DFT results

We ran RPBE ΔSCF on r2SCAN+rVV10 geometries on a surface Mo atom (bonded to H, O and 10 Mo; 1.1 Å below the adsorbate-free surface's top heavy atom) beside reacted HF (split into F (on Mo) and H (on Mo)) on 0.5 ML O(3-fold hollow)/Mo(110)-(2×1) (surface coverage 0.89 nm⁻²) (remark: its lab check passed, but had no case like this; other products may be lower) and found that its core-level Mo 3d5/2 binding energy (from the Fermi level, calibrated to one measured line) is 228.07 eV and its core-level Mo 3d5/2 binding-energy shift (relative to the substrate's own line) is 0.18 eV.

When a surface O atom (bonded to H and Si, and to Ga of the adsorbate; donating an H bond to O; level with the adsorbate-free surface's top heavy atom) beside intact adsorbed GaEt3 on Si(100)-(2×1) slab with one OH at the same end of every dimer in a row and one H at the opposite end (surface coverage 0.85 nm⁻²) is calculated with r2SCAN on r2SCAN+rVV10 geometries, the Bader charge of O (ground state) is -1.50 e and the Bader charge of O (with the core hole, counting its charge) is -0.95 e.

When the recoil ejection of Cl from the surface of clean Cu(111) surface after addition of 6.1 Cl/nm² (outermost surface Cl, 3-fold coordinated to Cu, one run after a 3.812 eV kick straight out along the normal, lateral cell area 0.66 nm², 0 K) is calculated with r2SCAN molecular dynamics, the kinetic energy of the Cl along the normal (at 13.27 fs) is 3.10 eV, the kinetic energy of the Cl along the normal (at 24.9 fs) is 2.28 eV, the kinetic energy of the Cl along the normal (at 41.75 fs) is 1.45 eV, the kinetic energy of the Cl along the normal (at 63.04 fs) is 0.91 eV and the kinetic energy of the Cl along the normal (at 84.55 fs) is 0.67 eV.

We ran r2SCAN on r2SCAN+rVV10 geometries on a surface Ir atom (bonded to 9 Ir, and to Ru of the adsorbate; level with the adsorbate-free surface's top heavy atom) beside intact adsorbed RuCp2 on bare Ir(111) slab (surface coverage 0.98 nm⁻²) (remark: partly dissociated, with a bond stretched by over 18%; at best metastable, as a reacted form is lower) and found that its Bader charge of Ir (ground state) is -0.09 e and its Bader charge of Ir (with the core hole, counting its charge) is -0.25 e.

We ran ωB97M-V//ωB97X-D3(BJ) on the Cl-loss channel forming Cu(NH3)⁻ in DEA to gaseous CuCl(NH3) (remark: not checked against measurements) and found that its thermochemical threshold energy at 0 K is 4.76 eV.

When a Ga atom (bonded to 5 O; 3.44 Å from the defect) at an O vacancy (charge 0; the missing O was bonded to 4 Ga; nearest metals Ga at 1.3 Å, Ga at 1.6 Å, Ga at 2.3 Å, Ga at 2.3 Å and Ga at 3.4 Å) in In-Ga-O in the amorphous phase (In:Ga at. ratio 1:5) is calculated with HSE06 on r2SCAN geometries (remark: such values missed their lab check; a learned potential made the glass), the quadrupole coupling C_Q of ⁷¹Ga is 12.9 MHz.

We ran RPBE on Ni_4/TiN(111)-Ti (clean surface, Ti-terminated) (most stable configuration found, no reaction with the surface) (remark: the same calculation in r2SCAN+rVV10 missed its lab check; the program warned about an electronic state; the slab's magnetism may be an artefact) and found that its binding energy per atom against isolated adatoms (positive if bound) is 0.17 eV, its energy to detach one atom as an isolated adatom is 0.19 eV, its energy per atom relative to the bulk metal is -0.19 eV, its binding energy per atom against free atoms (positive if bound) is 4.32 eV and its energy to split into adsorbed clusters of 2 and 2 atoms is 0.38 eV.

When a Ga atom (bonded to 5 O; to 4 O without the defect; 2.71 Å from the defect) at interstitial H (charge -1; as a hydroxyl; nearest metals Zn at 2.5 Å, Zn at 2.5 Å, Zn at 2.6 Å, Ga at 2.7 Å and In at 2.8 Å) in amorphous mixed oxide of indium, gallium and zinc in the atomic proportions 1:1:2 is calculated with HSE06 on r2SCAN geometries (remark: such values missed their lab check; a learned potential made the glass; metals trap two of the electrons, and in HSE06 such forms are almost never as stable as charge +1; includes a lasting rearrangement of the glass), the quadrupole coupling C_Q of ⁷¹Ga is -11.2 MHz.

We ran DFT (r2SCAN) on a substitutional copper impurity at the carbon site in Ti3SiC2 (space group P6_3/mmc) (remark: not checked against measurements) and found that its solution energy (against bulk Cu and diamond) is 5.00 eV.

We ran DFT (r2SCAN) on the bcc Mo(110) / D513 Cu2Al3(11-20) junction (bottom-up sequence, lattice matching 11:2 (surface cells), largest strain 2.3%, in-plane rotation of close-packed rows 9° per successive crystal) (remark: an idealized interface; a lower structure may exist) and found that its interlayer spacing (between the lower Mo and the upper Cu2Al3) is 2.19 Å, its shortest Mo-Al distance (between the lower Mo and the upper Cu2Al3) is 2.61 Å and its shortest Mo-Cu distance (between the lower Mo and the upper Cu2Al3) is 2.62 Å.

We ran DFT-PBEsol on polar o-ZrO2 co-doped with cation-site Gd (3.12%) and anion-site F (1.56%) (fully relaxed, single Zr31GdO63F SQS) (remark: not checked against measurements) and found that its lattice constant a is 5.267 Å, its lattice constant b is 5.062 Å and its lattice constant c is 5.086 Å.

When the TaBr5 + HI → TaBr4I + HBr TS (protolysis, gas phase) (S = 0 pathway) is calculated with ωB97X-D3(BJ), the Ta-Br distance (breaking bond) is 2.69 Å, the Ta-Br Mayer bond order (breaking bond) is 0.66, the H-I distance (breaking bond) is 1.85 Å, the H-I Mayer bond order (breaking bond) is 0.51, the Ta-I distance (forming bond) is 2.90 Å and the Ta-I Mayer bond order (forming bond) is 0.67.